Calculated properties

When a two-dimensional (2D) nanosheet of 2H-tungsten ditelluride [P63/mmc] (number of layers: 2) is calculated with HSE06@PBE, the computed E_gap is 1.36 eV. Experimentally, WTe2 (1T', 6-layer polytype) has a band gap of 0.06 eV (quantum spin Hall monolayer on bilayer graphene/6H-SiC, scanning tunneling spectroscopy).
We ran GFN1-xTB (tight binding) on TaSi5C6 [P3m1] (remark: doubtful: the average over energy may be far from the value at the Fermi level itself, and can even change the other way) and found that its near-Fermi-level density of states (DOS, window half-width ≈ 0.4 eV) is 0.228 states/eV per atom.
When the (001) surface of tetragonal scheelite BiVO4 [I41/a] (8.7 Å film) is calculated with LDA+U, the ionization potential (IP) is 7.19 eV.
We ran GGA-PBEsol on boron incorporated on the carbon sublattice (BC) (site 2 of 3) in C4NbTi3 [Pmmm] (dopant: B, 12.5%) and found that its cell length a is 3.082 Å, its cell length b is 4.355 Å, its unit-cell parameter c is 6.157 Å, its average distance from the dopant site to its 6 nearest neighbors is 2.210 Å and its ΔV_atom/V_atom is 1.283 %.
We ran GGA-PBEsol on a neutral zinc interstitial (Zn(i)) in wurtzite zinc oxide (36-atom host supercell) and found that its maximum host-atom displacement Δr_max is 0.214 Å.
When the (11-20) surface of MnSb [P63/mmc] (8.0 Å film) is calculated with GGA-PBEsol, the magnetization M is 1.59 μ_B/atom.
When a (100) film of WMoSi4 (about 8 Å thick ({001} on the underlying tetragonal axes)) is calculated with GGA-PBE, the near-Fermi-level density of states (DOS, window half-width ≈ 0.2 eV) is 0.551 states/eV per atom.
When phosphorus incorporated on the sulfur sublattice (PS) (next to 1 Ca and 3 Cd) in Ca2CdHgS4 [P3m1] (dopant: P, 6.25%) is calculated with r2SCAN meta-GGA, the net spin magnetic moment per cell is 1 μB and the maximum atom-resolved spin moment is 0.461 μB.
We ran GGA-PBE on yttrium orthoaluminate [Imma] and found that its computed E_gap is 4.39 eV.
We ran PET-MAD-S 1.6 (machine-learned potential) on Cl3Li2N3NaSc3 [Cm] and found that its isotropic shear modulus μ (Hill approximation) is 43.12 GPa, its Young's modulus (Voigt–Reuss–Hill average) is 107.0 GPa, its highest zone-center phonon frequency of the computed cell is 584.5 cm^-1, its ΔH_mix relative to NaScNCl (R3m) and LiScNCl (R3m) is 6.724 meV atom⁻¹, its ν (Hill average) is 0.241 and its polycrystalline P-wave velocity is 6.498 km s⁻¹.
When Cu2P2Zr (0001) [P-3m1] (thickness t = 12.2 Å) is calculated with GGA-PBEsol, the mean nearest-neighbour (NN) spacing is 2.318 Å, the vertical distance between the film's topmost and bottommost nuclei is 9.787 Å and the shortest interatomic contact is 2.191 Å.
When a neutral zirconium monovacancy (VZr) (site 2 of 2) in zirconium carbide [R3m] (in the carbon-rich limit, using a cell of 28 atoms) is calculated with PET-OMat-S (machine-learned potential) (remark: doubtful: it includes the strain energy of another functional's geometry), the E_f is 4.84 eV.